At the r2SCAN level, FeZn2Cu (P4/mmm) shows a lowest optical phonon frequency at Γ (imaginary shown as negative) of 122.5 cm⁻¹.
According to HSE06, antiperovskite Sc3InN (Pm-3m) (-2% uniaxial strain along [111]) has a theoretical band gap of 0.00 eV.
At the MACE-MPA-0 (machine-learned potential) level, La₃NiAg₂ (No. 123) shows an elastic stiffness c44 of 5.67 GPa, a νH of 0.403, a polycrystalline longitudinal sound velocity of 2.926 km s⁻¹, a transverse acoustic velocity vT in polycrystalline form of 1.182 km s⁻¹ and a Debye temperature from elastic constants of 134.3 K.
At the vdW-DF3-opt1 level, KAlSbH (No. 160) (under biaxial strain of -2% in the (0001) plane) shows an average volume per atom of 24.5 Å^3/atom.
At the PET-OMAD-S (machine-learned potential) level, LuZrRu2 (Fm-3m) shows a transverse acoustic velocity vT in polycrystalline form of 2.447 km s⁻¹ and a Debye temperature from elastic constants of 315.8 K.
According to vdW-DF-cx, Mn4S3Te (Cm) (on the lattice of Cd4S3Te) has a largest atomic spin magnetic moment of 4.800 μB.
At the LDA level, YZr₃N₄ (No. 221) shows a theoretical band gap of 0.00 eV.
According to HSE06, Ag₂H₆N₂IBr (No. 6) has a theoretical band gap of 3.31 eV.
At the r2SCAN level, Ga₃SnCN₃ (No. 6) shows an electron effective mass m* of 0.15 m₀.
According to r2SCAN, Ti₃Mo₂Si₂C₇ (No. 160) has an average volume per atom of 12.2 Å^3/atom.
At the SevenNet-0 (machine-learned potential) level, CaH₄O₂Br₂ (No. 12) shows a lowest optical phonon frequency at Γ (imaginary shown as negative) of 26.04 cm⁻¹.
According to r2SCAN, ordered NaGa₀.₅Al₀.₅O₂ (No. 82) has a formation enthalpy of -2.42 eV atom⁻¹.